DFT results

CaV<sub>2</sub>O<sub>6</sub> (C2/m), H at an interstitial site (H<sub>i</sub>)
functional: HSE06 hybrid DFT
(+1/0) CTL above the VBM: 2.59 eV
(+1/0) CTL below the CBM: 1.92 eV

La4Ti5Si4O22 (C2/m), (010) surface, ending in half a plane of Ti2O12 over La4Ti3Si4O10
functional: r2SCAN+U
isotropic part of the surface stress tensor (positive for tension): 0.0 N/m

MgGeTeO<sub>6</sub> (P-31c), neutral O vacancy (V<sub>O</sub>), O-rich limit
functional: r2SCAN meta-GGA
formation energy without structural relaxation: 4.32 eV
ΔM<sub>tot</sub>: 0.0 μ_B

CdTe, Na–Na defect pair (Na<sub>Cd</sub>–Na<sub>Cd</sub>)
functional: HSE06 hybrid DFT
remark: a lower state of Na_Cd–Na_Cd(0) may be missing
μ<sub>spin</sub>(q = 0): 0 μ_B